## trigonal chromium(III) selenide (Cr2Se3) in P-31c, no. 163, (0001) in-plane biaxial strain of +3%
vdW-DF2 results
net spin moment: 1.20 μB per atom

## tetragonal FeNi9Zn2 in P4/mmm, no. 123, P = 2.5 GPa
GGA-PBEsol results
net spin moment: 0.51 μB per atom

## hcp nickel, +3% [0001] uniaxial strain
GGA-PBEsol results
remark: doubtful
net spin moment: 0.62 μB per atom
measured: unstrained Ni (fcc, Fm-3m): saturation moment per atom = 0.61 μB

## Ni7Zn in Fm-3m
GGA-PBEsol results
remark: doubtful
net spin moment: 0.38 μB per atom

## ScNb4Fe5 in P4/mmm, +2.4% uniaxial strain along [100]
GGA-PBEsol results
net spin moment: 0.29 μB per atom

## orthorhombic Co2BC3 in Fmmm, no. 69
LDA results
remark: doubtful
net spin moment: 0.00 μB per atom

## K2PuCl6 in C2/m
PBEsol+U+D4 results
net spin moment: 0.44 μB per atom

## LiCa2RuO6 in I4/m
r²SCAN results
net spin moment: 0.10 μB per atom